The point defect S$_{Ni}$ (site 1 of 2) in CaNi$_{4}$O$_{8}$ (R$\bar{3}$m, No. 166) (1 in 8) was studied in HSE06 hybrid DFT (remark: doubtful: the run may have ended in a false, metastable or unconverged electronic or spin state), where its density of states within about 0.4 eV of the Fermi energy equals 0.168 states/eV per atom and its spin polarization near the Fermi level equals 22.32 %. Lu2O2Se (P-3m1) was studied in HSE12, where its computed band gap equals 3.4 eV. Br substituting for B in YB6 (Pm-3m) (1 in 24) was studied in DFT-LDA, where its density of states within about 0.4 eV of the Fermi energy equals 0.124 states/eV per atom. Within r2SCAN meta-GGA, the (110) surface of Heusler Ni2MnSn (Fm-3m) (6.3 Å film) is found to have a net magnetization of 1.2 μ_B/atom. Within r2SCAN meta-GGA, CoFe$_{5}$Hf$_{6}$ (Immm, No. 71) is found to have a computed band gap of 0.0 eV. The point defect Li$_{Au}$ in L12 AuCu$_{3}$ (1 in 8) was studied in HSE03, where its density of states within about 0.4 eV of the Fermi energy equals 0.230 states/eV per atom. Within MS-PBEl, Fe$_{5}$GaV$_{4}$ (P4/mmm, No. 123) is found to have a density of states within about 0.2 eV of the Fermi energy of 0.759 states/eV per atom, a spin polarization near the Fermi level of 57.17 % and a maximum site-projected spin moment of 1.355 Bohr magnetons. The point defect Ti$_{Mg}$ (site 2 of 2) in β-magnesium molybdate (1 in 4) was studied in EV93, where its photon energy at which the absorption coefficient reaches 10 μm⁻¹ equals 0.625 eV, its 589 nm reflectivity equals 10.94 %, its refractive index n (λ = 589 nm) equals 1.985, its extinction coefficient at 589 nm equals 0.075, its refractive index n (λ = 193 nm) equals 1.939 and its extinction coefficient at 193 nm equals 0.811. A (100)-oriented surface of AlInO$_{3}$ (Pnma, No. 62) (5.2 Å film) was studied in HISS+SOC, where its computed band gap equals 3.9 eV. Within BEEF-vdW, the point defect V$_{Ga}^{0}$ (3-fold site) in Ga$_{5}$NSr$_{6}$ (R$\bar{3}$c, No. 167) (24-atom cell, from the pure elements) (remark: doubtful: it includes the strain energy of another functional's geometry) is found to have a formation energy E$_{f}$ of 1.4 eV. Co substituting for Au (site 1 of 2) in KAuCl4 (P21/c) (1 in 4) was studied in BLYP, where its total spin magnetic moment of the cell equals 2 Bohr magnetons and its maximum site-projected spin moment equals 1.596 Bohr magnetons. A (010)-oriented surface of As$_{4}$Ga$_{2}$In$_{3}$Sb (Cm, No. 8) (4.2 Å film) was studied in HSE06 hybrid DFT, where its E$_{vac}$ − E$_{CBM}$ equals 3.4 eV. Within DFT-LDA, Br$_{5}$ClCs$_{2}$Ir (I4mm, No. 107) (remark: doubtful: the smearing may have much effect on the result) is found to have a net magnetization of 0.0 μ_B/atom. Within r²SCAN+rVV10, the point defect Bi$_{La}$ in KLaS$_{2}$ (potassium lanthanum sulfide) (R$\bar{3}$m, No. 166) (1 in 7) is found to have a substitution energy E$_{sub}$ of 5.0 eV. SrRh2 (P63/mmc) was studied in r²SCAN+SOC (remark: doubtful: it includes the strain energy of another functional's geometry), where its E$_{form}$ equals -0.3 eV/atom. Within r2SCAN meta-GGA, the point defect As$_{Si}$ in Cu$_{3}$Si$_{2}$Sr (P6$_{3}$/mmc, No. 194) (1 in 12) is found to have a substitution energy E$_{sub}$ of -0.5 eV. Within HSEsol, a (001)-oriented surface of AgMgSr (Pnma, No. 62) (8.8 Å film) is found to have a computed band gap of 0.0 eV. Within DFT (PBEsol), the point defect V$_{Zn}^{0}$ in BIr$_{2}$Zn$_{2}$ (P4/mbm, No. 127) (40-atom cell, from the pure elements) is found to have a formation energy E$_{f}$ of 1.4 eV. Within LAK, Ti5Se4 (I4/m) is found to have a density of states within about 0.4 eV of the Fermi energy of 0.730 states/eV per atom. Within PET-MAD-S 1.6 (machine-learned potential), C$_{5}$Hf$_{3}$NbV (Imm2, No. 44) is found to have a Hill shear modulus of 166.2 GPa, a Hill Young's modulus E$_{H}$ of 406.6 GPa, a VRH Poisson's ratio of 0.224, a polycrystalline longitudinal sound velocity of 6.611 km/s, a polycrystalline shear wave velocity of 3.945 km/s and a Debye temperature Θ$_{D}$ from the average sound velocity of 576.0 K. Within PET-OMat-S (machine-learned potential), the point defect Ni$_{Zn}$ in TiZn$_{4}$Zr (F$\bar{4}$3m, No. 216) (1 in 16) is found to have a substitution energy E$_{sub}$ of -0.1 eV. Within DFT (PBEsol), the point defect Pt$_{Mg}$ in gamma-dimagnesium silicate (1 in 16) is found to have a total spin magnetic moment of the cell of 2 Bohr magnetons and a maximum site-projected spin moment of 1.197 Bohr magnetons. Within r2SCAN meta-GGA, the point defect V$_{Cu}^{0}$ (site 3 of 3) in Cu$_{5}$Rh$_{3}$ (R$\bar{3}$m, No. 166) (32-atom cell, Rh-rich) is found to have a formation energy E$_{f}$ of 1.3 eV. The (001) surface of ScSbO4 (P21/c) (5.3 Å film) was studied in HSE06 hybrid DFT, where its VBM depth below vacuum equals 8.0 eV. Within r2SCAN meta-GGA, the (001) surface of Ag4Zn2Ga5 (C2/m) (6.3 Å film) is found to have an E$_{surf}$ of 0.8 J/m^2. Within r²SCAN+D3(BJ)-ATM, a (100)-oriented surface of HfRuSi (Pnma, No. 62) (15.9 Å film) is found to have an electron work function of 4.7 eV. Within HSE06 hybrid DFT, the point defect P$_{N}^{0}$ in Al$_{8}$NP$_{7}$ (P$\bar{4}$m2, No. 115) (64-atom cell, from the pure elements) (remark: doubtful: it includes the strain energy of another functional's geometry) is found to have a formation energy E$_{f}$ of 0.3 eV. A (100)-oriented surface of B$_{4}$HfTi (I$\bar{4}$m2, No. 119) (9.5 Å film) was studied in SCAN, where its electron work function equals 4.6 eV. Within DFT (PBEsol), the point defect Mn$_{Ni}$ in Ca$_{2}$NiRh$_{3}$ (R$\bar{3}$m, No. 166) (1 in 4) is found to have an a of 5.304 Å, a c-axis length of 12.35 Å, an average distance from the impurity site to the 6 nearest atoms of 2.548 Å and an atomic volume change ΔΩ/Ω$_{0}$ of 0.891 %. O$_{6}$PtSr$_{3}$Zn (R$\bar{3}$c, No. 167) was studied in HSE06 hybrid DFT, where its computed largest spacing between adjacent energy levels near the Fermi level equals 4.391 eV and its computed gap between the highest occupied and lowest unoccupied levels equals 4.391 eV. The point defect Zn$_{Cu}$ in Cu$_{4}$IrNb (F$\bar{4}$3m, No. 216) (1 in 16) was studied in r2SCAN meta-GGA, where its substitution energy E$_{sub}$ equals -0.2 eV. N$_{5}$PSr$_{4}$Ta$_{2}$ (P1, No. 1) (middle pair) was studied in MS-B86bl (remark: doubtful: it includes the strain energy of another functional's geometry), where its binding energy E$_{b}$ of the defect pair (negative for attraction) equals -0.540 eV.